Calculated properties

| Crystal | Space group | Case | Theory | Remark | Result |
|---|---|---|---|---|---|
| Ga5N2As3 | R3m | at 12 GPa | r²SCAN | - | cell volume per atom 16.2 Å^3/atom |
| MoCu3 | Pm-3m | - | AM05 | not the ground state | net spin moment 0.31 μB/atom |
| Sc2GeTe | P63/mmc | +2.4% uniaxial strain along [11-20] | r²SCAN | - | cell volume per atom 23.7 Å^3/atom |
| Sc5Co4Ni | P4/mmm | +2.4% uniaxial strain along [100] | PBEsol+DMFT | - | calculated band gap Eg 0.00 eV |
| VRh | Cmmm | - | PBEsol | without LO-TO splitting | top zone-centre optical mode 313 cm^-1 |
| Cu2Al | Cmcm | - | EAM (force field) | - | cell volume per atom 13.6 Å^3/atom |
| TiNi2Cu | I-4m2 | - | r²SCAN | doubtful | intraband plasma frequency ωp (E ∥ c) 3.571 eV |
| Cu2CdGeTe4 | I-42m | - | MN15 | - | cell volume per atom 28.5 Å^3/atom |
| Sc3HfCu2 | P4/mmm | - | r²SCAN | - | ρ × λ parallel to the c axis 24.56 10⁻¹⁶ Ω m² |
| BaMgAl3 | I-4m2 | - | r²SCAN | - | theoretical density 3.195 g cm⁻³; average distance from each atom to its closest neighbor 2.910 Å; cell parameter a 4.626 Å; lattice parameter c 11.78 Å; mean first-shell distance at the Al site 2.795 Å |
| AlN | Fm-3m | -1% biaxial strain in the (111) plane | vdW-DF-C09 | - | ΔE vs. the undeformed cell 3.680 meV per atom; mean in-plane normal stress in the tension-positive convention -7.270 GPa |
| Rb2CrF5 | P4/mmm | +4.5% biaxial strain in the (001) plane | r²SCAN+rVV10 | - | net spin moment 0.00 μB/atom |
| SrPt2ZnGa | I-4m2 | - | PBEsol | - | cell volume per atom 19.5 Å^3/atom |
| B19 TiPt | - | - | PET-OMat-S (machine-learned potential) | without LO-TO splitting | top zone-centre optical mode 237 cm^-1 |
| MgSnPAs | Cc | - | PBEsol | - | Debye temperature from elastic constants 273.9 K |
| Cs4BiAsSb4 | Fmm2 | - | r²SCAN | - | cell volume per atom 49.0 Å^3/atom |